Simulation summary

WC run on Mo₃Nb₅ in No. 123, -2% (100) biaxial strain finished: density of states within about 0.2 eV of the Fermi level = 0.745 states/eV per atom
HSE06 run on CrNbN in No. 129, uniaxial strain ε = -1% along [001] finished: density of states within about 0.2 eV of the Fermi level = 0.303 states/eV per atom, energy relative to the unstrained cell = 1.722 meV/atom, uniaxial stress, positive in tension = -5.082 GPa
B3LYP run on Ag₂Ba₂AsP in No. 187 finished: calculated band gap = 1.0 eV
OFR2 run on VGaNaO₄ in No. 82 (remark: doubtful: it includes the strain energy of another functional's geometry) finished: formation energy = -2.1 eV/atom
PET-OMat-S+D3(BJ) (machine-learned potential) run on ZnSiPAs in No. 24 finished: formation energy = -0.2 eV/atom
rMGGAC run on ZnHg₂Mg₂S₅ in No. 160 finished: calculated band gap = 1.5 eV
optB86b-vdW run on FeInLa₂O₆ in No. 148 (remark: not the ground state) finished: largest spin moment on one atom = 3.962 μB
PET-OMat-S (machine-learned potential) run on ZnPd₄La in No. 65 finished: lowest optical phonon at the zone centre (negative if imaginary) = 51.30 cm⁻¹